First-principles data

Compound & Space group & System & Method & Remark & Result \\
\hline
InCu$_{4}$La & #216 & - & DFT (LDA) & - & calculated gap between filled and empty levels 0.032 eV \\
Ga$_{2}$ScY$_{2}$ & #127 & - & HSEsol & - & density of states within about 0.4 eV of the Fermi level 0.669 states/eV per atom \\
Zn$_{2}$MgSSe$_{2}$(11$\bar{2}$0) surface & #156 & 4.0 Å thick film & DFT-HSE06 & - & calculated smallest direct gap 3.637 eV \\
NiYLa$_{2}$(001) surface & #62 & 9.4 Å thick film & HISS & doubtful: it includes the strain energy of another functional's geometry & surface energy 0.93 J/m2 \\